DFT results

monoclinic C20O2I2F8 (P2_1/c) was studied in r2SCAN+rVV10, where its principal component of the electric field gradient at the oxygen site equals -17.9 ×10²¹ V/m², its asymmetry parameter of the electric field gradient at O equals 0.34, its O quadrupolar coupling constant CQ (absolute value) equals 11.1 MHz, its highest zero-field quadrupole resonance frequency of the O nuclei equals 3.26 MHz, its principal component of the electric field gradient at the iodine site equals 122 ×10²¹ V/m² and its asymmetry parameter of the electric field gradient at I equals 0.26.